First-principles data

crystal  system  functional  remark  harmonic wavenumber [cm-1]
a-SiO<sub>2</sub> with 4.1 surface OH sites per nm²  band of the umbrella of CH3 bonded to C (one mode per cell) at the reacting site after the step O-H* + O-Si(nPr)Cl2* → (O)2Si(nPr)Cl* + HCl (earlier: Si(nPr)Cl3 binds at O-H and loses Cl as HCl), 1.5 nm² surface cell  rev-vdW-DF2  such values missed their lab check in r2SCAN+rVV10; one small patch, and a learned potential made the glass; the product may have lower forms  1362